First-principles data

We ran r2SCAN meta-GGA on hexagonal FeGe [P6/mmm] and found that its calculated density is 7.27 g/cm3, its decomposition energy ΔEd (compound minus competing phases) is 58 meV atom⁻¹, its atomization energy per atom is 4.26 eV atom⁻¹ and its DOS at EF is 0.64 per eV per atom. We ran r2SCAN meta-GGA on the LTT La₂NiO₄ (111) surface and found that its surface formation energy is 1.1 J/m². We ran HSE06 hybrid DFT on BeSnAsP [Cc] and found that its calculated Eg is 1.4 eV. When the (10-10) surface of Hf5Ge3 [P63/mcm] is calculated with DFT (PBEsol), the surface formation energy is 2.0 J/m². We ran r2SCANh on AgCuAl₂Te₄ [I4̄] and found that its net magnetization is 0.0 μB per atom. When the La₄AuTe₃ (100) surface [Pm3̄m] is calculated with r2SCAN+rVV10, the surface formation energy is 0.6 J/m². We ran r2SCAN meta-GGA on the (010) surface of Cu2ZnTiSe4 [Pmn21] and found that its ionization potential (IP) is 5.4 eV. When Rb2LiTbCl6 [Fm-3m] is calculated with HSE06 hybrid DFT (remark: 4f levels left out), the calculated direct gap Eg^dir is 6.39 eV. We ran r2SCAN+rVV10 on Mg2ZnTe3 [Cmc21] and found that its calculated density is 4.35 g/cm3, its decomposition energy ΔEd (compound minus competing phases) is 14 meV atom⁻¹ and its atomization energy per atom is 2.99 eV atom⁻¹. We ran r2SCAN meta-GGA on the Ga₂Te₃ (010) surface [Cc] and found that its ionization potential (IP) is 5.1 eV. When Ti₅Al₂C₃ MAX phase (element: Al, temperature: 1400, vacancies: 4) is calculated with PET-MAD, by classical dynamics, the log₁₀ of the aluminum self-diffusion coefficient (or its upper limit) from molecular dynamics with a universal machine-learning potential at 1400 K with 4% of Al sites vacant is -6.52 cm²/s and the Al diffusion activation energy Ea (4% of Al sites vacant, MD with a universal MLIP) is 0.80 eV. We ran r2SCAN+rVV10 on Ag₃AsSe₄ [P2₁] (non-spin-polarized) and found that its calculated density is 6.18 g/cm3 and its atomization energy per atom is 3.00 eV atom⁻¹. When the (001) surface of Ta6Nb3Te2S3 [P21/m] is calculated with r2SCAN meta-GGA, the ΔE_ads of undissociated H₂O at the r²SCAN level is -0.72 eV. When Ho₄GeSi₃ [Pmm2] is calculated with r2SCAN meta-GGA, the V/N is 21 Å³ per atom. We ran r2SCAN meta-GGA on the La₂TlIn (111) surface [P4/mmm] and found that its surface formation energy is 0.8 J/m². When Hf₇TaC₈ [Fm3̄m] is calculated with r2SCAN meta-GGA, the formation energy is -1.1 eV atom⁻¹. When the Ni₂SiO₄ olivine (100) surface is calculated with r2SCAN+U+rVV10, the ionisation energy I at the semilocal level is 5.71 eV and the depth of the conduction band minimum below the vacuum level in semilocal DFT is 1.82 eV. We ran HSE06 hybrid DFT on SrSiF6 [R-3m] and found that its calculated Eg is 10.2 eV. When Sb(Mo) in ZnMoO₄ [P1̄] is calculated with r2SCAN, against HSE06's band edges, the acceptor ionisation energy (EA − EV) is 1.73 eV and the depth of the defect's deepest level from the nearer band edge is 1.73 eV. We ran r2SCAN+rVV10 on Ba3Sn2 [P4/mbm] (remark: the magnetic order is undecided) and found that its net magnetization is 0.1 μB per atom. We ran r2SCAN meta-GGA on the MgMoO₄ (111̄) surface [P1̄] and found that its surface formation energy is 0.7 J/m². When Sr₄Cu₂O₇ [C2/m] is calculated with r2SCAN+U, the calculated density is 5.44 g/cm3, the decomposition energy ΔEd (compound minus competing phases) is 46 meV atom⁻¹ and the DOS at EF is 0.16 per eV per atom. We ran r2SCAN meta-GGA on MgIrO₄ [P2/c] and found that its Wulff-averaged surface energy is 1.022 J/m², its largest {hkl} Wulff area fraction is 29 %, its flatness of the crystal's equilibrium form is 1.04, its elongation of the equilibrium crystal shape is 1.37, its particle sphericity from the Wulff construction is 0.91 and its formation energy ΔEf for a 5 nm crystallite is -1.368 eV atom⁻¹. When BaCd2V2O8 [I41/acd] is calculated with r2SCAN+U, the net magnetization is 0.0 μB per atom.